{"formula": "ScAs3S6", "sg": "P21/m", "case": "electrons", "xc": "r2SCAN with spin–orbit coupling", "remark": "The undoped crystal's own electrons and holes change the coefficient by 10 μV/K or more up to 10¹⁸ per cm³ at 900 K, and the second set's often at heavier doping and lower temperature too. Those values hang on the gap, and on giving electrons and holes the same relaxation time. r2SCAN usually makes a gap too narrow. HSE06 gives these bands a gap of 1.25 eV", "S at carrier concentration 1e+18 cm⁻³ and T = 600 K [μV K⁻¹]": -571, "S at carrier concentration 1e+19 cm⁻³ and T = 600 K [μV K⁻¹]": -376, "S at carrier concentration 1e+20 cm⁻³ and T = 600 K [μV K⁻¹]": -184, "S at carrier concentration 1e+21 cm⁻³ and T = 600 K [μV K⁻¹]": -37}